Calculated properties

Compound & System & Theory & Remark & Segregation energy from its most stable site in bulk Mo (negative if bound) (most stable site) [eV] \\
\hline
Mn-doped Σ17(530)[001] symmetric tilt grain boundary in bcc Mo & boundary loaded with 1.15 solute atoms per nm² & r²SCAN & this method missed its lab check & -0.41 \\